Computed values

RPBE + transition-state theory with r²SCAN vibrations run on HfSi2 (Cmcm), 0.2 at.% excess Si (remark: the same calculation in r2SCAN missed its lab check on diffusion in compounds; a lower path may exist) finished: activation energy for net-transport (non-tracer) diffusion of whole formula units along the b axis at 300 °C = 5.88 eV, log10[D_f.u. (cm² s⁻¹)] for net mass transport, not tracer diffusion, at 100 °C, ∥ b = -78.5, log10[D_f.u. (cm² s⁻¹)] for net mass transport, not tracer diffusion, at 300 °C, ∥ b = -50.8, log10[D_f.u. (cm² s⁻¹)] for net mass transport, not tracer diffusion, at 400 °C, ∥ b = -43.1
r2SCAN run on amorphous phase of In-Ga-Zn-O with 5:1:6 cation stoichiometry, O atom (bonded to 1 In and 3 Zn; 3.91 Å from the defect) at an O vacancy holding one H (charge +1; as H on metal; the missing O was bonded to 2 In and 2 Zn; nearest metals Zn at 2.2 Å, In at 2.2 Å, Zn at 2.6 Å, Zn at 2.6 Å and In at 2.7 Å) (remark: such values missed their lab check; a learned potential made the glass) finished: oxygen-17 quadrupolar coupling C_Q = 2.71 MHz, asymmetry parameter of the nuclear quadrupole interaction = 0.53
r²SCAN + T-matrix and Boltzmann transport run on cubic indium oxide, vanadium substituting for In, C2-symmetric In site, charge +2, no free-carrier scattering, 1e20 defects/cm³ (remark: this method missed its lab check on dopants that give free carriers; the defect's scattering is probably a little low) finished: mean phonon-defect scattering rate τ⁻¹ at a frequency of 0.5 THz = 0.055 ns⁻¹, mean phonon-defect scattering rate τ⁻¹ at a frequency of 1 THz = 0.82 ns⁻¹, mean phonon-defect scattering rate τ⁻¹ at a frequency of 1.5 THz = 4.1 ns⁻¹, mean phonon-defect scattering rate τ⁻¹ at a frequency of 2 THz = 14 ns⁻¹, mean phonon-defect scattering rate τ⁻¹ at a frequency of 3 THz = 94 ns⁻¹, mean phonon-defect scattering rate τ⁻¹ at a frequency of 4 THz = 100 ns⁻¹
rev-vdW-DF2 run on NH2NH adsorbed on Ir(111) precovered with 7.8 F per nm², 1.03 nm² cell finished: d_min(N–Ir), adsorbate N to surface Ir = 2.10 Å, d(N–H) in the adsorbate = 1.04 Å, d(N–N) in the adsorbate = 1.44 Å